monoclinic Sc$_3$Y$_2$AlN$_6$ in C2, No. 5
functional: PBEsol
remark: doubtful: it includes the strain energy of another functional's geometry
energy of mixing from ScYN2 and ScAlN2 in the C2 structure: 56.83 meV/atom